First-principles data

compound, symmetry, case, functional, remark, result
CaSiP2O8, C2/c, -1.2% uniaxial strain parallel to [001], PET-OMat-S (machine-learned potential), -, "energy relative to the unstrained cell 0.684 meV/atom; uniaxial stress, positive in tension -1.628 GPa"
Pb3O4, Pbam, +1% biaxial strain in the (001) plane, MACE-MPA-0+D3(BJ) (machine-learned potential), -, "energy relative to the unstrained cell 0.895 meV/atom; mean in-plane stress, positive in tension 0.811 GPa"
D019 Mn3Ge, -, -0.75% uniaxial strain parallel to [0001], PBEsol+DMFT, -, largest lasting moment of a d shell in the paramagnet 3.080 μB; largest instantaneous moment of a d shell 3.365 μB
barium nickel palladium oxide (Ba2NiPdO6), R3, -, DFT (LDA), doubtful: it includes the strain energy of another functional's geometry, formation energy -1.70 eV/atom